Computed values

[r²SCAN] HfTiZn6 [P-6m2, no. 187]: resistivity times mean free path along worst axis = 14.7 ×10⁻¹⁶ Ω m²
[r²SCAN] Pd5Sn2 [Cccm, no. 66]: resistivity times mean free path along worst axis = 21.5 ×10⁻¹⁶ Ω m²